monoclinic AgInCuSn (space group #6), under biaxial strain of +2.4% in the (001) plane; DFT-PBEsol; mean atomic volume 19.4 Å3/atom
IrAgCu2 (space group P2/m); DFT (LDA) (remark: doubtful: it includes the strain energy of another functional's geometry); enthalpy of formation 0.29 eV atom⁻¹